[Ni(H2O2)(O2)(H2O)4]⁺ dissolved in water, octahedral, quartet, ligand bound by 1 O and 1 OH, protonated at O and coordinated O; ligand, in any protonation state: peroxide; B3LYP-D4/C-PCM with 12 explicit outer waters (remark: a ligand is largely a radical, so the oxidation state is only formal); avg. d(Ni–O_ligand) 2.085 Å; mean bond length from Ni to the ligand's OH 2.114 Å; ⟨r(Ni–OH2)⟩ 2.090 Å; hydrogen-bond number NHB (donor: solute, acceptor: outer waters) 9; number of hydrogen bonds accepted from outer-sphere water molecules 4